DFT results

Task: estimate the HSE06 result for Cd3Te4Zn (space group P-43m).
Answer: calculated band gap 1.71 eV

Q: What does r2SCANh give for wurtz-stannite Ag2CdGeS4?
A: The volume is 23.0 Å³/atom.